First-principles data

Compound  Space group  Method  Bulk modulus K [GPa]
Sc₆AlGaO  No. 131  SevenNet-0 (machine-learned potential)  109
CsLiSe  Cmcm  PBEsol  12